Simulation summary

Q: What does PBE give for a neutral Si vacancy defect (next to 3 Ge and 1 Si) in GeSi3 (space group #156) (36-atom cell, Ge-rich)?
A: The ΔEf is 2.39 eV.

Task: estimate the PBE result for a neutral interstitial H atom in PdBaF4 (space group #140) (24-atom cell, from the pure elements).
Answer: ΔEf 0.36 eV

Q: What does optB88-vdW give for a neutral As-on-Ti antisite in Cu4TiP2As2 (space group P4/mmm) (36-atom cell, from the pure elements) (remark: doubtful: it includes the strain energy of another functional's geometry)?
A: The ΔEf is 4.20 eV.

Q: What does PBEsol give for a neutral P vacancy defect (site 2 of 4) in Al2In3P4As (space group #8) (30-atom cell, from the pure elements)?
A: The ΔEf is 2.73 eV.

Task: estimate the r2SCAN result for a neutral Ba vacancy defect in Ba3N (space group #162) (24-atom cell, Ba-rich).
Answer: ΔEf 0.90 eV

Q: What does r2SCAN give for a neutral Nb vacancy defect (next to 2 C and 4 N) in Nb2CN (space group #25) (32-atom cell, from the pure elements) (remark: doubtful: it includes the strain energy of another functional's geometry)?
A: The ΔEf is 4.12 eV.

Q: What does PBEsol give for a neutral Ga vacancy defect in GaP (32-atom cell, Ga-rich)?
A: The ΔEf is 4.40 eV.

Task: estimate the PBEsol result for a neutral Al vacancy defect in A15 AlNb3 (space group #223) (32-atom cell, Al-rich).
Answer: ΔEf 4.03 eV

Task: estimate the PBE result for a neutral N vacancy defect in WN (space group #164) (36-atom cell, W-rich) (remark: doubtful: it includes the strain energy of another functional's geometry).
Answer: ΔEf 0.70 eV

Q: What does PET-OMat-S (machine-learned potential) give for a neutral In interstitial in InP (32-atom cell, P-rich)?
A: The ΔEf is 3.32 eV.

Q: What does PBE+D3(BJ) give for a neutral Zr vacancy defect (next to 2 S and 4 Se) in Sn2Zr2S3Se5 (space group #1) (24-atom cell, from the pure elements)?
A: The ΔEf is 6.68 eV.

Task: estimate the r2SCAN result for neutral antisite Co on the Al sublattice (next to 6 Al, 4 Co and 4 Ir) in Al3CuCoIr (space group #99) (24-atom cell, from the pure elements).
Answer: ΔEf 1.72 eV

Q: What does MACE-MPA-0 (machine-learned potential) give for a neutral interstitial O atom in Al3PAs2 (space group #156) (36-atom cell, from the pure elements)?
A: The ΔEf is -2.18 eV.

Q: What does MACE-MPA-0 (machine-learned potential) give for a neutral S-on-Se antisite in Sn4SSeTe2 (space group P2/m) (under -1.5% of biaxial strain in the (001) plane (on the ordered crystal's own axes), 32-atom cell, from the pure elements)?
A: The ΔEf is 0.07 eV.

Task: estimate the vdW-DF-C09 result for a neutral interstitial H atom in Ti3TaSi4 (space group #47) (32-atom cell, from the pure elements) (remark: doubtful: it includes the strain energy of another functional's geometry).
Answer: ΔEf 0.63 eV

Q: What does SevenNet-0 (machine-learned potential) give for a neutral K vacancy defect in NbTaK2O6 (space group #225) (40-atom cell, from the pure elements)?
A: The ΔEf is 3.22 eV.

Task: estimate the PBE result for a neutral Sc vacancy defect (site 2 of 2) in AlIn2Sc2N5 (space group #44) (30-atom cell, from the pure elements) (remark: doubtful: it includes the strain energy of another functional's geometry).
Answer: ΔEf 8.54 eV

Q: What does MACE-MPA-0 (machine-learned potential) give for a neutral Si vacancy defect in TiSi (space group #65) (32-atom cell, Ti-rich)?
A: The ΔEf is 0.74 eV.

Q: What does PBEsol give for neutral antisite As on the Si sublattice in TaSiAs (space group #129) (24-atom cell, from the pure elements)?
A: The ΔEf is 0.93 eV.

Task: estimate the MACE-MPA-0 (machine-learned potential) result for a neutral Zr vacancy defect in TiZr2HfO8 (space group #121) (24-atom cell, from the pure elements).
Answer: ΔEf 13.93 eV

Task: estimate the PBEsol result for a neutral K vacancy in KZnLaH6 (space group P3m1) (54-atom cell, from the pure elements).
Answer: ΔEf 2.02 eV

Task: estimate the PET-OMat-S (machine-learned potential) result for a neutral H interstitial in NaHF2 (space group I4/mcm) (32-atom cell, from the pure elements).
Answer: ΔEf 2.45 eV

Q: What does PBE give for neutral antisite Li on the Co sublattice in CoSr2LiN2 (space group #136) (24-atom cell, from the pure elements)?
A: The ΔEf is 0.36 eV.

Q: What does SevenNet-l3i5 (machine-learned potential) give for a neutral C vacancy defect (site 2 of 3) in Mo2Ti2C3 (space group #160) (28-atom cell, from the pure elements)?
A: The ΔEf is 1.23 eV.

Q: What does r2SCAN give for a neutral interstitial Li atom in Zn5MgO6 (space group #156) (36-atom cell, from the pure elements) (remark: doubtful: it includes the strain energy of another functional's geometry)?
A: The ΔEf is -0.04 eV.

Q: What does MACE-MPA-0 (machine-learned potential) give for a neutral Cu vacancy defect (3-fold site) in MoSnCu2S6 (space group #146) (30-atom cell, from the pure elements)?
A: The ΔEf is 0.99 eV.

Task: estimate the BLYP result for a neutral interstitial C atom in MoW2Si6 (space group #69) (27-atom cell, from the pure elements) (remark: doubtful: it includes the strain energy of another functional's geometry).
Answer: ΔEf 4.52 eV

Task: estimate the AM05 result for a neutral Si vacancy (site 4 of 8) in GeSi15 (space group Amm2) (32-atom cell, Ge-rich) (remark: doubtful: it includes the strain energy of another functional's geometry).
Answer: ΔEf 3.45 eV

Task: estimate the PBEsol result for a neutral Se interstitial in Zn6S5Se (space group #156) (36-atom cell, from the pure elements) (remark: doubtful: it includes the strain energy of another functional's geometry).
Answer: ΔEf 2.10 eV

Task: estimate the r2SCAN result for a neutral Al vacancy defect (6-fold site) in Al3S4 (space group #227) (56-atom cell, Al-rich) (remark: doubtful: it includes the strain energy of another functional's geometry).
Answer: ΔEf -2.35 eV

Q: What does LDA give for a neutral Al vacancy (next to 4 Al, 5 Ta and 3 Ti) in TiTaAl2 (space group C2/m) (36-atom cell, from the pure elements)?
A: The ΔEf is 2.95 eV.

Task: estimate the PBE result for neutral antisite Ga on the Au sublattice in Ga3Al5Au4 (space group #215) (24-atom cell, from the pure elements).
Answer: ΔEf 1.20 eV